Simulation summary

V4AgGaC2 [P-6m2], (11-20) surface, 7.2 Å film | HSE12 | work function φ 3.64 eV
MgPb3S3Se [Cm] | r2SCAN+rVV10 | E_f -0.92 eV/atom
2H delafossite AlCuO2, As substitutional on Al, substitution level 1/8 | LDA (remark: doubtful: it includes the strain energy of another functional's geometry) | substitutional energy 7.20 eV
F7Lu2Tl [Cmmm], (100) surface plane, slab thickness = 6.9 Å | HISS | calculated direct gap Eg,dir 7.402 eV
BiCCaLa2 [P4/mmm], neutral Bi vacancy defect, vs. pure elements, 30 atoms/cell | SOGGA (remark: doubtful: it includes the strain energy of another functional's geometry) | formation energy 4.22 eV
Hf3N [R-3c], Zr substitutional on Hf, substitution level 1/24 | HSE06 | average DOS within approximately ±0.4 eV of the Fermi level 0.481 states/eV per atom
AgF4K [I4/mcm], neutral Ag self-interstitial, supercell of 24 atoms | TM | total magnetic moment per cell 1 Bohr magnetons | largest local spin magnetic moment μ_spin 0.130 Bohr magnetons
PbFCl-type BaFI, (100) surface plane, slab thickness = 4.6 Å | SevenNet-0 (machine-learned potential) | surface energy γ 0.16 J/m²
CuHf5Sb3 [P63/mcm], neutral Hf antisite on the Sb site, vs. pure elements, 36 atoms/cell | PET-OMat-S (machine-learned potential) | formation energy 1.50 eV
Heusler ErInPd2, (110) surface plane, slab thickness = 9.4 Å | PBEsol | work function φ 3.40 eV
PtS3Se7Sn4 [Cm], isolated sheet, 2-layer-thick film | r2SCAN+rVV10 | direction-averaged hole mass mh (harmonic mean) 0.520 m_e
Sc4ZnZr [P4/mmm], (110) surface plane, slab thickness = 9.1 Å | HSE06 | calculated band-gap energy 0.00 eV
AuNb4 [C2/m], (001) surface plane, slab thickness = 16.2 Å | r2SCAN+rVV10 | average DOS within approximately ±0.2 eV of the Fermi level 0.914 states/eV per atom
MoPd12Sn3 [P4/mmm], Ga substitutional on Sn (site 1 of 2), substitution level 1/6 | MS0 (remark: doubtful: it includes the strain energy of another functional's geometry) | substitutional energy 0.08 eV
Cu7Zn2 [P-62m] | r2SCAN | atomic volume 11.9 Å3/atom
B4Mo2NbV [Amm2], (010) surface plane, slab thickness = 4.7 Å | r2SCAN | surface energy γ 4.03 J/m²
AgLa4Mg3 [P4/mmm] | HSE06 | average DOS within approximately ±0.4 eV of the Fermi level 0.805 states/eV per atom
ZrIrAl2 [Cmcm] | PBEsol | average DOS within approximately ±0.4 eV of the Fermi level 0.532 states/eV per atom
InSe4Sn2 [I-42d], neutral Sn antisite on the In site, vs. pure elements, 28 atoms/cell | vdW-DF2 (remark: doubtful: it includes the strain energy of another functional's geometry) | formation energy 0.24 eV
NiO [R-3m], Sc substitutional on Ni, substitution level 1/14 | mBEEF (remark: doubtful: it includes the strain energy of another functional's geometry) | substitutional energy -4.13 eV
Ga2InRhSc4 [R-3m] | PBEsol (remark: without LO-TO splitting) | highest Γ-point phonon frequency 252 cm-1
AsBiSr [Cmcm], (001) surface plane, slab thickness = 6.5 Å | r2SCAN | mean nearest-neighbor separation 2.924 Å | distance between the top and bottom atomic planes of the slab 4.537 Å | minimum nearest-neighbour distance 2.408 Å
As2MnSc6 [P-62m], (10-10) surface plane, slab thickness = 18.7 Å | HSE06 | average DOS within approximately ±0.2 eV of the Fermi level 0.483 states/eV per atom
geikielite (MgTiO3) [R-3], Pd substituting for Mg, 1 in 8 | r2SCAN | substitutional energy 6.14 eV